Calculated properties

[r²SCAN] monoclinic zirconia, Pt substituting for Zr (Pt_Zr), total magnetic moment 0 μB for q = -2 and 1 μB for q = -3 (remark: one charge is never the lowest (negative U); one charge would lose its carrier to a band; the host also self-traps holes; such barriers missed their lab check, and real ones can be far lower): height of the crossing point above the initial-state minimum in the configuration coordinate diagram, hole capture at q = -3 = 1.67 eV
[HSE06+D3(BJ)] O vacancy in the interfacial region between an amorphous Al2O3 film and the SnO(001) substrate, at a depth of 3.8 Å in amorphous Al2O3 from interface 2, 3-fold coordinated by Al (remark: one site in one model): total spin moment in charge state 0 = 0.00 μB, shortest Al–Al internuclear distance across the vacancy with defect charge q = 0 = 2.75 angstrom
[HSE06 (partly with r2SCAN force constants) + T-matrix and Boltzmann transport] zinc-blende ZnSe, Ga substituting for Zn (Ga_Zn), charge state +1, free-carrier scattering neglected, defect concentration 1 × 10²⁰ cm⁻³ (remark: the same calculation in r2SCAN missed its lab check on dopants that give free carriers; the defect's scattering is probably a little low): κ_ph at T = 200 K = 25.4 W/(m K), κ_ph at T = 400 K = 11.9 W/(m K), κ_ph at T = 600 K = 7.32 W/(m K)
[r2SCAN-D4//rev-vdW-DF2] sublimation 1/2 Hf2(C6H15NSi)2(NMe2)4(s) → HfC10H27N3Si(g) (C6H15NSi has SMILES CC[Si]([N-2])(CC)CC), molecular solid, P21/c, 2 f.u. per primitive cell, assumed isostructural with the titanium analogue (remark: the same calculation in rev-vdW-DF2 missed its lab check on differences between like compounds): electronic sublimation energy (no vibrational corrections) = 344.9 kJ mol⁻¹, enthalpy of sublimation at 298 K = 342.6 kJ mol⁻¹